Computed values

We ran DFT-PBEsol on Sr4IrRu in P4/mmm (remark: doubtful: the cell and its end members may not have kept one structure) and found that its energy of mixing from Sr2Ir and Sr2Ru in the Fm-3m structure is -4.399 meV/atom.

When cubic Ir3RuSr8 in No. 221 is calculated with DFT-r2SCAN (remark: doubtful: the cell and its end members may not have kept one structure), the energy of mixing from Sr2Ir and Sr2Ru in the Fm-3m structure is -0.732 meV/atom.